## wurtzite aluminum nitride, Au on the Al site, charge -1, spin 1/2, about C3v symmetry, nucleus: Al with 4 N at 1.84 to 1.91 Å, 3.09 Å from the atom with the most spin, mean of 3 alike
r2SCAN on HSE06 geometries results
aluminum-27 nuclear quadrupole coupling eQV_zz/h: -2.97 MHz
Voronoi spin population of the atom: 0.004 electrons

## fluorinated m-HfO$_2$($\bar{1}$11) (18.3 F/nm²), one impact of a neutral 75 eV Ar atom, incident along the normal, aimed at a point 0.1 Å from the highest atom, which is F, on a line that passes 0.08 Å from F 1.8 Å above the top and 0.69 Å from Hf at the top, slab at 0 K
r2SCAN+rVV10 on r2SCAN geometries results
remark: not checked against measurements; one trajectory, not a mean
net impact-induced energy change after slab relaxation, counting departed species at rest and taking the unimpacted slab plus free projectile as zero: 8.78 eV

## the reaction Rh(EtCp)(chd)* → Rh(EtCp)* + chd* on Rh(211) precovered with 7.9 NH per nm², 1.78 nm² cell, chd: 1,3-cyclohexadiene
RPBE//rev-vdW-DF2 results
remark: the reactant is unbound in this method, so this means little
transition-state energy relative to the adsorbed reactant: 2.76 eV

## bare TiN(100), Cl atom (in Cl3Si; bonded to Si; one of 2 alike) of the adsorbed product of the step Si2Cl6 → SiCl3* + SiCl3* (SiCl3 = trichlorosilyl), coverage 0.86 per nm²
r2SCAN on r2SCAN+rVV10 geometries results
remark: the product may have lower forms
Bader effective charge of chlorine in the ground state: -0.75 e

## α-quartz SiO$_2$(10$\bar{1}$0) with 7.6 vicinal silanols per nm², etch step (*O)3SiF + H2O(g) → (*O)2SiF(OH) + *OH (H2O breaking the Si-O back bond), 1.31 nm² cell
HSE06-D3(BJ)//r2SCAN+rVV10 with a ωB97M-V cluster correction results
remark: not checked against measurements
E$_{ads}$ = E(surface + reactant) − E(surface) − E(reactant): -0.77 eV
product energy minus the sum of the isolated reactant energies: -0.21 eV

## Ir(111) with fcc-site O at one-quarter-monolayer coverage in a (2×2) arrangement, band of the bend of CH bonded to two C and Pt (mixed with the C-C stretch of CH bonded to two C and Pt; the 3rd highest in wavenumber of 6 such; one mode per cell) at the reacting site after the step Pt(MeCp)Me3 → C9H15Pt* + H* (Pt(MeCp)Me3 dissociates at a C-H bond of the ring's methyl), 1.0 nm² cell
rev-vdW-DF2 results
remark: not checked against measurements; the product may have lower forms
I$_{IR}$ per cell (E ⊥ surface): 0.6 km/mol

## hydrogenated amorphous silicon, with 10% H (modelled as H12Si108), reaction Si-H + H2S → Si-SH + H2 of one molecule with one Si-H bond, at one 1.49 Å bond picked as typical, with the attacked Si bonded to 1 H and 3 Si, and the leaving H to 1 Si
rev-vdW-DF2 on r2SCAN+rVV10 geometries results
remark: the same calculation in r2SCAN+rVV10 missed its lab check on reaction energies; a learned potential made the glass; some cells of the glass have a lower form
final-state energy relative to the free reactant molecule and pristine glass (by-product in the gas phase, negative if exoergic): 0.23 eV

## amorphous indium gallium zinc oxide with an atomic ratio of In:Ga:Zn = 2:1:1, O atom (bonded to 4 In; to 3 In without the defect; 3.00 Å from the defect) at an O vacancy holding one H (charge +1; as H on metal; the missing O was bonded to 3 In; nearest metals In at 1.9 Å, In at 2.1 Å, In at 2.3 Å, In at 3.1 Å and Ga at 3.3 Å)
LAK on r2SCAN geometries results
remark: such values missed their lab check; a learned potential made the glass
¹⁷O NMR quadrupolar coupling parameter C_Q: 3.53 MHz

## a free-standing (001) film of 6 cation layers cut from polar orthorhombic (Pca21) Hf0.5Zr0.5O2, polar axis c, Hf and Zr in alternate planes, 1×2 cell, with 1 × (F⁻ added on the positive face and O replaced by F on the negative face) per 53 Å² cell
HSE06 on r2SCAN+rVV10 geometries results
remark: not checked against measurements; includes the effect of the field from its faces' net charge; rough, as the bare film leaves this phase
energy of reaction of HF with the clean slab to give surface charges and H$_2$O, per charge pair (negative if downhill): -0.078 eV

## monoclinic zirconia, C interstitial, net spin 1 μB at charge -3 and 0 μB at charge -4, in a metastable form at charge -4
HSE06 results
remark: one charge is never the lowest (negative U); the same atoms are lower as another defect
transition level (−3/−4) above E$_v$: 4.24 eV
transition level (−3/−4) below E$_c$: 1.05 eV

## zirconium disilicide (Cmcm), Na in solid solution, rich limits set by the pure elements or spontaneous vacancies, ignoring other compounds
r2SCAN results
remark: not checked against measurements
activation energy for interstitial diffusion at equilibrium under Zr-rich conditions, referenced to the most stable site: 4.43 eV
activation energy for interstitial diffusion at equilibrium under Si-rich conditions, referenced to the most stable site: 4.05 eV

## H-terminated Ge(111) (one H per top Ge atom) with 2.4 HCl per nm² adsorbed, removal of one surface atom as GeCl2(g), 1.25 nm² cell
rev-vdW-DF2//r2SCAN+rVV10 results
remark: not checked against measurements; a rebuilt layer, which a real surface needn't reach; an upper bound
energy required for removal at the least strongly held site found, any ligands being taken from the surface: 2.39 eV

## O vacancy with added NH near the interface of SiO2 on the polar faces of 4H-SiC, 0.9 Å into the amorphous SiO2 from interface 1, the Si face, (0001), of 4H-SiC against SiO2
HSE06 results
remark: one site in one model; shallow levels aren't counted
stable charge state q for all Fermi levels in the 4H-SiC gap: 0.00 e

## amorphous SiOCN with 11 at.% H (Si$_{40}$O$_{40}$N$_{18}$C$_{10}$H$_{14}$ model), reaction Si-N + CH3OH → Si-OCH3 + H-N of one molecule with one Si-N bond, at one 1.72 Å bond picked for a low transition state, with the attacked Si bonded to 1 O and 3 N, and the leaving N to 1 H and 2 Si at angles of 116° and 116° to the bond
r2SCAN+rVV10 results
remark: this method missed its lab check on reaction energies; the glass is a bond-switching model; the attacked bond doesn't fully break
ΔE$_r$ with respect to the isolated gas molecule and the empty glass host (exothermic if < 0): -0.70 eV

## a-In-Ga-O (cation ratio In:Ga = 1:2), O atom (bonded to 2 In and 1 Ga; 3.12 Å from the defect) at an O vacancy (charge +2; the missing O was bonded to 2 In and 1 Ga; nearest metals Ga at 2.1 Å, In at 2.2 Å, In at 2.4 Å, Ga at 2.9 Å and Ga at 3.4 Å)
LAK on r2SCAN geometries results
remark: such values missed their lab check; a learned potential made the glass
¹⁷O NMR quadrupolar coupling parameter C_Q: 3.82 MHz

## 3C-silicon carbide (F$\bar{4}$3m), Li on the Si site, charge -1, 2 unpaired electrons, no free-carrier scattering, 1e20 defects/cm³
r2SCAN + T-matrix and Boltzmann transport results
remark: this method missed its lab check on dopants that give free carriers; the defect's scattering is probably a little low; leaves out scattering by the defect's spin or reorientation; may not be converged in the phonon mesh; rough, as its electronic state depends on the k-points
k$_L$ (T = 200 K): 354 W/m·K
k$_L$ (T = 400 K): 189 W/m·K
k$_L$ (T = 600 K): 133 W/m·K

## c-silicon, pair made of Au on a lattice site and Te on a lattice site, charge 0, spin 1/2, about Cs symmetry
PBEsol on HSE06 geometries results
total spin population on the Au atoms: 0.16 electrons
total spin population on the Si atoms: 0.83 electrons
total spin population on the Te atoms: 0.01 electrons

## gaseous BeI, name: beryllium monoiodide
binary-encounter-Bethe (BEB) theory on Hartree-Fock orbitals with an ωB97M-V threshold results
remark: this method missed its lab check
maximum of the total ionization cross section σ$_{ion}$(E) for electron collisions: 7.77 Å²

## hydrogenated amorphous silicon carbonitride (a-SiCN:H, 21 at.% H, Si$_{46}$N$_{32}$C$_{26}$H$_{28}$ cell), reaction Si-N + H2 → Si-H + H-N of one molecule with one Si-N bond, at one 1.87 Å bond picked for a low transition state, with the attacked Si bonded to 3 N and 1 C, and the leaving N to 3 Si at angles of 108° and 133° to the bond
transition-state theory on r2SCAN+rVV10 results
remark: not checked against measurements; the glass is a bond-switching model; this glass's gap and easiest reactions may be those of defects; may be several orders of magnitude too high; no tunnelling or back reaction
common logarithm of the rate constant in s⁻¹ at T = 25 °C, given a molecule neighboring the bond: 10.3
base-10 logarithm of the per-bond reaction rate in s⁻¹ under equilibrium with the gas phase (p = 1 bar, T = 25 °C): -15.0

## SiF$_4$(ads) → SiF$_3$(ads) + F(ads) on tetragonal WSi$_2$(112) (Si termination, Si precoverage 14.5 nm⁻²), 1.24 nm² cell
r2SCAN+rVV10//rev-vdW-DF2 results
remark: the same calculation in rev-vdW-DF2 missed its lab check on clean surfaces' barriers; the surface itself rearranges; an adsorbed state may be short-lived; the barrier may be far too high, as the path may not begin at the reactant's lowest pose; the search may have missed a lower arrangement of the layer; DFT didn't follow the whole path
reverse activation barrier from the separately adsorbed products: 1.80 eV

## reaction AlCl3* → AlCl2* + Cl* on Al/Sc-terminated Al3Sc(111) precovered with 3.0 (Cp) per nm², supercell area of 2.03 nm²
harmonic transition-state theory on optB88-vdW//rev-vdW-DF2 results
remark: the same calculation in rev-vdW-DF2 missed its lab check on clean surfaces' barriers; the saddle has no imaginary mode on a rigid slab; the surface itself rearranges; may include a further rebuilding of the surface; may be too fast, as any rise to the separated fragments isn't counted
log10 of the reactive sticking probability at 300 °C, assuming no blocking by the layer: 0.0

## niobium (Im$\bar{3}$m), unsupported nanowire of diameter 0.46 nm with its axis along [100], made, 3 atoms per repeat
PBEsol on rescaled r2SCAN geometries results
remark: this method missed its lab check on elements' work functions
WF: 3.56 eV

## theta-Al2O3 (C2/m), Hf on Al's site next to interstitial H, in its lowest form at each charge
DD-r2SCAN results
remark: not checked against measurements
charge-state -1 relaxation volume, Fermi level pinned to the valence band edge: 15.4 Å³
relaxation volume of the defect with charge -1, electron chemical potential at the CBM: 8.1 Å³

## a-In-Ga-O (cation ratio In:Ga = 1:5), Ga atom (bonded to 4 O; 3.90 Å from the defect) at interstitial H (charge -1; as a hydroxyl; nearest metals Ga at 2.4 Å, In at 2.6 Å, Ga at 2.6 Å, Ga at 2.9 Å and In at 3.2 Å)
LAK on r2SCAN geometries results
remark: such values missed their lab check; a learned potential made the glass; metals trap two of the electrons, and in HSE06 such forms are almost never as stable as charge +1; includes a lasting rearrangement of the glass
⁷¹Ga quadrupole coupling constant (C_Q): -15.1 MHz

## zinc-blende ZnSe (F$\bar{4}$3m), P on the Se site, charge -1, no free-carrier scattering
r2SCAN + T-matrix and Boltzmann transport results
remark: this method missed its lab check on dopants that give free carriers; the defect's scattering is probably a little low
lattice thermal conductivity (LTC) with 1 × 10^17 defects/cm^3 at T = 300 K: 18.2 W/m·K
κ$_L$ at 300 K with 1 × 10¹⁸ defects/cm³: 18.2 W/m·K
k$_L$ (300 K, defect conc. 1e19 cm⁻³): 17.9 W/m·K
κ$_{latt}$(300 K) at a defect concentration of 1×10²⁰ cm⁻³: 16.1 W/m·K
κ$_L$ at 300 K with 1 × 10²¹ defects/cm³: 10.8 W/m·K

## MgZn$_7$Se$_8$ (F$\bar{4}$3m), C on the Se site, an ordered alloy, on the 16e site with 3 Zn + 1 Mg neighbours at a mean 2.47 Å
HSE06 results
300 K emission peak width (FWHM) for capture of a VBM hole by the -2 charge state: 0.40 eV

## overall reaction 5 TiCl$_4$(g) + 13 SiH$_3$N(CH$_3$)$_2$(g) → Ti$_5$Si$_3$(s) + 13 CH$_3$NCH$_2$(g) + 10 SiCl$_2$(g) + 26 H$_2$(g)
rev-vdW-DF2 results
remark: this method missed its lab check, putting depositions too far uphill
reaction energy from total electronic energies: 34.50 eV
reaction free energy ΔG(T = 200 °C, p$_i$ = 1 bar for each gas): 11.69 eV
reaction free energy ΔG(T = 300 °C, p$_i$ = 1 bar for each gas): 7.67 eV
reaction free energy ΔG(T = 400 °C, p$_i$ = 1 bar for each gas): 3.61 eV

## Mg/W co-substituted Pca2₁ Hf$_{0.5}$Zr$_{0.5}$O$_2$ (Mg on 6.25% of cation sites, W on 6.25% of cation sites), stress-free, one quasi-random Hf14Zr14Mg2W2O64 cell
PBEsol results
remark: not checked against measurements
ε$_∞$ (mean): 5.40

## amorphous ZrO2 on amorphous Al2O3, O vacancy (charge +2; 4.2 Å into the amorphous ZrO2 from the interface; nearest its centre are O at 1.6 Å, O at 1.8 Å and Zr at 2.0 Å) in a stack
PBEsol on HSE06 geometries results
remark: atoms' shifts narrowly missed their lab check; one small model of the interface; includes a wider rearrangement of the stack; atoms move off their sites
defect-induced O 1s BE shift in the initial-state approximation (one atom, 2.8 Å from the defect center): 0.20 eV
defect-induced Zr 3d BE shift in the initial-state approximation (one atom, 3.1 Å from the defect center): 0.11 eV
defect-induced O 1s BE shift in the initial-state approximation (one atom, 3.1 Å from the defect center): 0.23 eV
defect-induced O 1s BE shift in the initial-state approximation (one atom, 3.2 Å from the defect center): 0.12 eV
defect-induced O 1s BE shift in the initial-state approximation (one atom, 3.3 Å from the defect center): -0.09 eV
defect-induced O 1s BE shift in the initial-state approximation (one atom, 3.6 Å from the defect center): -0.01 eV

## amorphous indium gallium zinc oxide with an atomic ratio of In:Ga:Zn = 1:3:6, H atom (neighbours Zn at 1.56 Å (which has 3 O), Zn at 1.75 Å (2 O); nearest O at 2.81 and 2.85 Å) at an O vacancy holding one H (charge 0; as H on metal; the missing O was bonded to 1 Ga and 3 Zn; nearest metals Zn at 1.5 Å, Zn at 1.9 Å, Zn at 2.3 Å, Ga at 2.5 Å and In at 3.6 Å)
LAK on r2SCAN geometries results
remark: not checked against measurements; a learned potential made the glass; it may ionize in a larger cell; this form is never the stable one in HSE06
isotropic hyperfine coupling a$_{iso}$(¹H): 55.8 MHz
weakest principal hyperfine coupling to the hydrogen-1 nucleus: 51.3 MHz
principal value of A(¹H) with the second-largest magnitude: 52.0 MHz
principal value of A(¹H) with the largest magnitude: 64.2 MHz

## COOH on θ-CuAl$_2$(101), Al/Cu termination
optB88-vdW//rev-vdW-DF2 results
remark: the same calculation in rev-vdW-DF2 missed its lab check
formation energy E$_f$ with respect to gaseous H$_2$O, CH$_4$ and H$_2$: 1.21 eV

## gas-phase dissociation Ti(GeH3)(NMe2)3⁺ → Ti(GeH3)(NMe2)2⁺ + NMe2
ωB97M-V//ωB97X-D3(BJ) results
remark: not checked against measurements; a ground state's spin is unsure
dissociation energy (T = 0 K): 2.59 eV